DFT results

[PBEsol] MoNi6In (space group P4/mmm): room-temperature resistivity = 42.9 μΩ·cm
[PET-OMAD-S (machine-learned potential)] KIn2 (space group Imma) (remark: without LO-TO splitting): highest-frequency Γ mode without LO–TO splitting = 133 cm-1
[r2SCAN] CaLaAgCu (space group F-43m) (remark: without LO-TO splitting): highest-frequency Γ mode without LO–TO splitting = 172 cm-1
[PBEsol] Be2Sn2P3Sb (space group C2): atomic volume = 21.3 Å3/atom
[PET-MAD-S 1.6 (machine-learned potential)] K2HgF5 (space group P4/mmm) (remark: without LO-TO splitting): highest-frequency Γ mode without LO–TO splitting = 549 cm-1
[HSE06] pseudobrookite-type aluminum titanate, +1.2% uniaxial strain parallel to [010]: computed bandgap = 4.76 eV
[SOGGA11] Hg3MgSSe3 (space group Pm): heat of formation = -0.47 eV atom⁻¹
[PBEsol] BaCu2GeSe4 (space group I222), +1.5% biaxial (001) strain at constant perpendicular cell length (remark: without LO-TO splitting): highest-frequency Γ mode without LO–TO splitting = 274 cm-1
[SevenNet-0 (machine-learned potential)] Cs2AgAuCd2Se4 (space group C2/m): isotropic aggregate V_S = 0.936 km s⁻¹, Θ_D (elastic) = 97.01 K
[RS-DDH] Na4PdPtSe4 (space group Cm): computed bandgap = 1.59 eV
[TASK] RbCsMgBr3Cl (space group Imm2) (remark: doubtful): directional harmonic mean hole mass ⟨1/m_h*⟩⁻¹ = 2.955 m_e
[r2SCAN] In4AlBi2Sb3 (space group P1): heat of formation = -0.17 eV atom⁻¹
[PBEsol] Y4Ga2Al (space group R-3m): lowest zone-center optical phonon frequency (negative if imaginary) = 81.33 cm-1
[SevenNet-0 (machine-learned potential)] MgRuCoSi (space group F-43m): bulk modulus K = 195 GPa
[HSE06] B5N3PAs (space group Imm2): atomic volume = 8.2 Å3/atom
[GFN1-xTB (tight binding)] Sn3Ge8Pb (space group P3m1) (remark: without LO-TO splitting): highest-frequency Γ mode without LO–TO splitting = 238 cm-1
[PET-OMAD-S (machine-learned potential)] In2Ga2AlAs5 (space group I-4m2): single-crystal elastic constant C44 = 38.88 GPa, ν_H = 0.286, empirically estimated Vickers hardness = 4.492 GPa, polycrystalline longitudinal sound velocity = 4.393 km s⁻¹, isotropic aggregate V_S = 2.404 km s⁻¹, Θ_D (elastic) = 273.4 K
[PET-OMat-S (machine-learned potential)] LaRh2In2B (space group P4/mmm), keeping the LaCo2In2B lattice (remark: without LO-TO splitting): highest-frequency Γ mode without LO–TO splitting = 540 cm-1
[TM] InGa2AlP4 (space group P-4m2), +1% biaxial strain in the (001) plane, other dimensions held: elastic strain energy = 3.465 meV atom⁻¹, average of the two in-plane principal stresses (tension taken as positive) = 1.744 GPa
[MACE-MPA-0 (machine-learned potential)] Au3Zn (space group P-6m2) (remark: without LO-TO splitting): highest-frequency Γ mode without LO–TO splitting = 178 cm-1
[r2SCAN] Ca2Ag (space group I4/mmm): basal-plane resistivity due to electron-phonon scattering at 300 K = 13.31 μΩ·cm, e-ph resistivity at 300 K (I ∥ c) = 11.78 μΩ·cm, electron-phonon coupling parameter = 0.251, 300 K electron mean free path = 11.97 nm
[PET-OMAD-S (machine-learned potential)] TaW (space group P4/nmm): bulk modulus K = 227 GPa
[HSEsol] In4GaAs5 (space group I-4): computed minimum vertical band gap = 0.401 eV; vs expt.: Ga0.2In0.8As (alloy, F-43m): band gap = 0.51 eV (film, 300 K, direct; epitaxial single crystal on (100) GaAs, n = 1e17-1e18 cm-3, electroreflectance)
[WC] Cu3AsS4 (space group P-43m), -2% uniaxial strain parallel to [110]: N(E) within ~0.2 eV of E_F = 0.337 states/eV per atom